rhombohedral SrNiS2O8 (space group No. 148) by r²SCAN+U shifted to the HSE06 gap -> refractive index extrapolated to infinite wavelength 1.70, high-frequency dielectric constant 2.89, index of refraction n for 589 nm light 1.71, long-wavelength birefringence 0.018, 589 nm birefringence 0.019, Abbe coefficient 71